Task: estimate the DFT (r2SCAN) result for TbNiGa4 [Cmcm].
Answer: 5d orbital population per Tb atom (occupied states) 2.3, centre of gravity of the occupied Tb 5d states with respect to the Fermi energy -2.94 eV, 3d orbital population per Ni atom (occupied states) 8.9, centre of gravity of the occupied Ni 3d states with respect to the Fermi energy -2.42 eV, 4s orbital population per Ga atom (occupied states) 1.1 and centre of gravity of the occupied Ga 4s states with respect to the Fermi energy -6.65 eV